Simulation summary

RbCl2F [P4/mmm], +1% [100] uniaxial strain, lateral dimensions fixed by B3LYP → lowest Γ-point phonon frequency excluding acoustic modes (imaginary reported as negative) 55.13 cm⁻¹
Ba2LaTaSe6 [R-3] by r2SCAN meta-GGA → lowest Γ-point phonon frequency excluding acoustic modes (imaginary reported as negative) 33.89 cm⁻¹
GaSbTeO6 [P312] by DFT-LDA (remark: doubtful: it relaxed to a cell whose proportions differ from the given one's by over 8%) → lowest Γ-point phonon frequency excluding acoustic modes (imaginary reported as negative) 73.29 cm⁻¹, average ε∞ 5.966, polarization-averaged long-wavelength refractive index 2.442
NaAlVO4 [I-4] by MACE-MPA-0 (machine-learned potential) → lowest Γ-point phonon frequency excluding acoustic modes (imaginary reported as negative) 118.5 cm⁻¹
ZnIn2SnSb4 [I-42m] by DFT-LDA → lowest Γ-point phonon frequency excluding acoustic modes (imaginary reported as negative) 41.66 cm⁻¹
Ga2Al2AsSb3 [P3m1], +2% (11-20) biaxial strain by GGA-PBEsol → lowest Γ-point phonon frequency excluding acoustic modes (imaginary reported as negative) 38.83 cm⁻¹
AgAl2AsSe2 [I-4m2] by r2SCAN meta-GGA → lowest Γ-point phonon frequency excluding acoustic modes (imaginary reported as negative) 41.19 cm⁻¹, average ε∞ 6.702, polarization-averaged long-wavelength refractive index 2.589
NbAgCo4 [F-43m] by r2SCAN meta-GGA (remark: doubtful) → lowest Γ-point phonon frequency excluding acoustic modes (imaginary reported as negative) -133.3 cm⁻¹
PtAu4 [I4/m], +0.75% (100) biaxial strain by r2SCAN meta-GGA → lowest Γ-point phonon frequency excluding acoustic modes (imaginary reported as negative) 74.10 cm⁻¹
FeCo2In4 [I4/mmm] by MACE-MPA-0 (machine-learned potential) → lowest Γ-point phonon frequency excluding acoustic modes (imaginary reported as negative) 37.36 cm⁻¹
Mg2HgZn3O6 [P3m1] by r2SCAN meta-GGA → lowest Γ-point phonon frequency excluding acoustic modes (imaginary reported as negative) 18.47 cm⁻¹
Zr2InC [R3m] by HSE06 hybrid DFT → lowest Γ-point phonon frequency excluding acoustic modes (imaginary reported as negative) 82.65 cm⁻¹
Cd2GeSiAs4 [I-42m] by DFT-LDA → lowest Γ-point phonon frequency excluding acoustic modes (imaginary reported as negative) 43.04 cm⁻¹
BeCu2BrCl3 [Cm], -1.6% (010) biaxial strain by GGA-PBEsol → lowest Γ-point phonon frequency excluding acoustic modes (imaginary reported as negative) 55.45 cm⁻¹
LaCoH6 [R-3m], -1% biaxial strain in the (0001) plane by DFT-LDA → lowest Γ-point phonon frequency excluding acoustic modes (imaginary reported as negative) 112.0 cm⁻¹, average ε∞ 8.788, polarization-averaged long-wavelength refractive index 2.965, refractive index difference ne − no 0.040
InGa2Sb3 [I-4m2], at 2 GPa by r2SCAN meta-GGA → lowest Γ-point phonon frequency excluding acoustic modes (imaginary reported as negative) 50.17 cm⁻¹, mean phonon thermal conductivity κph at a temperature of 300 K 14.40 W/mK, phonon thermal conductivity perpendicular to the c-axis at 300 K 15.84 W/mK, isotopically pure lattice thermal conductivity κ_pure at 300 K, averaged over x, y and z 14.58 W/mK
YZr2Cu [P4mm] by MACE-MPA-0 (machine-learned potential) → lowest Γ-point phonon frequency excluding acoustic modes (imaginary reported as negative) 83.57 cm⁻¹
Mn3Al2Sn [P-3m1] by GGA-PBEsol → lowest Γ-point phonon frequency excluding acoustic modes (imaginary reported as negative) 113.3 cm⁻¹
K2SnH6 [P-3m1] by DFT-LDA → lowest Γ-point phonon frequency excluding acoustic modes (imaginary reported as negative) 117.0 cm⁻¹
Rb2PdHg2Cl8 [C2/m], +1.5% shear strain between [010] and [001] by GGA-PBEsol → lowest Γ-point phonon frequency excluding acoustic modes (imaginary reported as negative) 12.03 cm⁻¹, average ε∞ 3.484, polarization-averaged long-wavelength refractive index 1.867
Ag2ZnSiS4 [I-4] by GGA-PBEsol → lowest Γ-point phonon frequency excluding acoustic modes (imaginary reported as negative) 32.30 cm⁻¹
Zn4SnGeO8 [F-43m] by PET-MAD-S 1.6 (machine-learned potential) → lowest Γ-point phonon frequency excluding acoustic modes (imaginary reported as negative) 99.84 cm⁻¹, mean phonon thermal conductivity κph at a temperature of 300 K 7.200 W/mK, isotopically pure lattice thermal conductivity κ_pure at 300 K, averaged over x, y and z 7.308 W/mK
L12 Fe3Pt [Pm-3m], -1.5% biaxial strain in the (111) plane by MACE-MPA-0 (machine-learned potential) → lowest Γ-point phonon frequency excluding acoustic modes (imaginary reported as negative) 131.1 cm⁻¹
SnGeO4 [I-4m2], at 5 GPa by GGA-PBEsol → lowest Γ-point phonon frequency excluding acoustic modes (imaginary reported as negative) 154.4 cm⁻¹, phonon thermal conductivity perpendicular to the c-axis at 300 K 11.57 W/mK